DFT results

| crystal | symmetry | system | method | remark | result | observed |
|---|---|---|---|---|---|---|
| Cs3 Sb1 Se4 | R3c | - | r²SCAN+rVV10 | - | energy relative to competing phases 29 meV/atom | - |
| PbB2O3F2 | P31m | - | DFT-r2SCAN | - | lattice thermal conductivity anisotropy ratio κ_max/κ_min at 300 K (BTE, r2SCAN) 2.50; minimum principal component of κ_ph(300 K) from the BTE at the r²SCAN level 4.07 W/(m·K); average frequency-normalised phonon broadening at 300 K at the r2SCAN level 1.2 %; κ_L along the highest-κ direction at 300 K (r2SCAN, BTE) 10.18 W/(m·K); phonon mean free path at 50% cumulative lattice thermal conductivity at 300 K (BTE, r2SCAN) 29.0 nm; direction-averaged phonon thermal conductivity of the isotopically pure crystal at 300 K from the Boltzmann transport equation with r2SCAN 8.25 W/(m·K) | - |
| Bi3 La1 S6 | P2₁/m | - | r²SCAN+rVV10 | without LO-TO splitting | highest-frequency Γ mode without LO–TO splitting 309 cm⁻¹ | - |
| Cd1 Mg2 | I4/mmm | - | DFT-PBEsol | - | mean atomic volume 21.4 Å³/atom | - |
| Li2Cu2ZrS4 | C2/m | - | DFT-HSE06 | - | calculated bandgap 0.96 eV | - |
| Au2 Ge2 Sr1 | I4/mmm | - | DFT-PBEsol | - | ω_log 5.2 meV; intrinsic London penetration depth 46 nm; clean-limit coherence length 486 nm; relative spread of the superconducting gap Δ_k across the Fermi surface 49 %; λ × mean-squared phonon energy 75 meV² | - |
| Ga3 Nb5 | I4/mcm | - | DFT-r2SCAN | - | solar absorptance α_s (flat surface) 42 %; −ε_1/ε_2 at 633 nm 0.00; reflectance at 633 nm 53 %; light transmittance τ_v of a layer of thickness 10 nm under daylight illumination 18 %; 633 nm reflectivity contrast between light polarizations 0 points; second-highest principal plasma energy divided by the highest 0.54 | - |
| NaBiTi₂O₆ (sodium bismuth titanate) | P4mm | - | DFT-r2SCAN | - | mass density 5.57 g cm⁻³; atomisation energy per atom 5.62 eV atom⁻¹ | Na0.5Bi0.5TiO3 (alloy, rhombohedral perovskite, R3c): density = 6.01 g/cm³ (ceramic, X-ray density, powder XRD Rietveld) |
| As2 Bi1 Tl3 | P3m1 | - | DFT-r2SCAN | - | formation energy from the elements 0.02 eV atom⁻¹ | - |
| Ba1 P2 Pb2 | R3m | - | DFT-r2SCAN | - | mass density 6.55 g cm⁻³; atomisation energy per atom 3.51 eV atom⁻¹ | - |
| CsCl-type CaPd | - | - | DFT-r2SCAN | - | mean atomic volume 21.5 Å³/atom | - |
| Ge2 Se1 Te1 | R3m | - | DFT-r2SCAN | - | electronic part of the relative permittivity (ε_el) 29.70 | - |
| Au1 Cl6 Y1 | C2 | - | r²SCAN+D4 | - | formation energy from the elements -1.50 eV atom⁻¹ | - |
| Al1 Pt1 Ti2 | Pmmn | - | DFT-r2SCAN | - | mass density 8.37 g cm⁻³; energy relative to competing phases 30 meV/atom; atomisation energy per atom 5.43 eV atom⁻¹ | - |
| Cr1 Fe2 Pt1 | P4/mmm | - | DFT-r2SCAN | - | max. atomic moment 3.21 μB; saturation magnetic polarisation J_s 0.43 T; Fermi-level spin polarization magnitude 72 %; E(lowest non-FM order) − E(FM) -376 meV per magnetic atom | - |
| Ga1 Ge1 P1 | Pmn2₁ | gap: HSE06, wavelength: 589, thickness: 500 | an independent-particle absorption spectrum (r²SCAN, shifted to HSE06's gap) | - | calculated absorption onset offset E_onset − E_g 0.56 eV; real refractive index (589 nm) 3.91; optical anisotropy Δn (589 nm) 0.075 | - |